4H-SiC, Si 2p XPS peak, reference: silicon, in space group 227 by DFT (r2SCAN) -> binding energy from the valence band top 99.14 eV, binding energy shift 0.35 eV, initial state part of the shift -0.47 eV, screening part of the shift 0.82 eV
monoclinic IrPTe (space group P21/c, no. 14), at 600 K by DFT (r2SCAN) -> median free path (heat carriers) 64 nm, median speed (heat carriers) 2.4 km/s, median lifetime (heat carriers) 28 ps
orthorhombic MoGe2 by r2SCAN + SOC (remark: The undoped crystal's own electrons and holes change the coefficient by 10 μV/K or more up to 10²¹ per cm³ at 300 K, up to 10²¹ at 600 K and up to 10²¹ at 900 K, and the second set's often at heavier doping and lower temperature too. Those values, of which some even have their sign reversed, hang on the overlap, and on giving electrons and holes the same relaxation time. HSE06 gives these bands no gap) -> undoped carriers of each sign (300 K) 2.8e+20 per cm³, undoped carriers of each sign (600 K) 3.4e+20 per cm³, undoped carriers of each sign (900 K) 4.3e+20 per cm³
tetragonal Nb2Co2GaSb (niobium cobalt gallium antimonide) (space group I-42d, no. 122) by DFT (r2SCAN) -> electronic permittivity 21.7, ionic permittivity 12.0, refractive index 4.66, birefringence 0.005, reflectance below the gap 0.418, electronic polarisability 20.5 Å³ per formula unit
monoclinic AgPt2S4 (silver platinum sulfide) (space group P2/m, no. 10) by HSE06 + SOC -> undoped carriers of each sign (600 K) 1.2e+15 per cm³, undoped carriers of each sign (900 K) 1e+17 per cm³
majindeite (Mo3Mg2O8) by r2SCAN+U -> static dielectric constant 11.3
cubic Mg4B6O12S (space group I-43m, no. 217) by DFT (r2SCAN) -> electron Frohlich coupling 2.16, electron polaron binding 185 meV, electron polaron mass 0.77 m_e, hole Frohlich coupling 4.85, hole polaron binding 435 meV, hole polaron mass 11 m_e
hexagonal ZnSrOTe (space group P63mc, no. 186) by DFT (r2SCAN) (remark: signs depend on the cell's orientation) -> electrons' part of the Pockels coefficient (r33) 1.38 pm/V, electrons' part of the Pockels coefficient (r51) 0.32 pm/V, electrons' part of the Pockels coefficient (r13) 0.25 pm/V
Li2Mg2Si4O11 (space group P-1) by DFT (r2SCAN) -> static dielectric constant 8.6
monoclinic ZrAgKSeS2 (space group P21/m, no. 11) by DFT (r2SCAN) -> isochoric specific heat at 298 K 0.370 J/(g K)
La6ZnGe2S14 (space group P3) by DFT (r2SCAN) -> static dielectric constant 20.9
SrNiRu2O8 (space group C2/m) by r2SCAN+U (remark: has imaginary modes; without LO-TO splitting) -> highest zone-center phonon 857 cm-1